Computed values

With BEEF-vdW, we obtain for BaMgLaTaO6 (space group F-43m) a formation energy from the elements of -3.14 eV atom⁻¹.
Calculations on Ru₂CoPt₄Ti (space group P4/mmm) with HSE06 (remark: not the ground state; doubtful) yield a formation energy from the elements of -0.55 eV atom⁻¹.
With HSE06, we obtain for CaAu₂Al (space group P6₃/mmc) (remark: doubtful: it includes the strain energy of another functional's geometry) a formation energy from the elements of -0.65 eV atom⁻¹.
Calculations on HfW₂TaC₄ (space group C2/m) with MACE-MPA-0 (machine-learned potential) yield a formation energy from the elements of -0.37 eV atom⁻¹.
Calculations on Sc₄AuNi₂Zn (space group R-3m) with r²SCAN+rVV10 yield a formation energy from the elements of -0.53 eV atom⁻¹.
With LDA, we obtain for HfZr₂Pt₄Bi₄ (space group Ama2) (remark: doubtful: it includes the strain energy of another functional's geometry) a formation energy from the elements of -0.58 eV atom⁻¹.
With PBEsol, we obtain for Hf2TiNb3C2 (space group P3m1) a formation energy from the elements of -0.38 eV atom⁻¹.
Calculations on Sr2WTiO6 (space group C2/m) with r2SCAN yield a formation energy from the elements of -3.07 eV atom⁻¹.
Calculations on Ga₃Se₂S (space group P3m1) with LDA yield a formation energy from the elements of -0.60 eV atom⁻¹.
Calculations on BaRh₃Sn₂ (space group P6/mmm) with MS0 (remark: doubtful: it includes the strain energy of another functional's geometry) yield a formation energy from the elements of -0.60 eV atom⁻¹.
Calculations on TiSiC₂ (space group Pmc2₁) with PET-MAD-S 1.6 (machine-learned potential) yield a formation energy from the elements of -0.29 eV atom⁻¹.
With LDA, we obtain for C₁₂H₁₂Br₁₂ (space group P-1) (remark: doubtful: it includes the strain energy of another functional's geometry) a formation energy from the elements of -0.14 eV atom⁻¹.